First-principles data

optB86b-vdW gives a 6-layer stack of H-MoTe2 in AbA BcB AbA BcB AbA BcB stacking (site letters run upward through the stack, cations lowercase and anions uppercase) (remark: not checked against measurements) a cell parameter a (kept at the isolated-layer value) of 3.518 angstrom, a binding energy per pair of adjacent layers of 24.94 meV Å⁻², a change in electrostatic potential from the bottom vacuum to the top vacuum of -56.7 mV and an out-of-plane 2D polarisation (positive upwards) of -0.502 pC/m.
B3LYP-D4/C-PCM gives the first transition state in the aqueous cleavage of the Si-Si bond of Si(OH)F2-SiH3 (a cluster model of silicon) by F⁻ (3 further explicit waters, etchant at 1 mol/L, associative path; at this point: Si-F forms) a r(Si–Si_leaving) of 2.327 angstrom, a magnitude of the imaginary wavenumber of 123 cm⁻¹, a d(Si–F) of the forming bond of 2.331 angstrom and an entering group–reaction centre–leaving group angle of 74 °.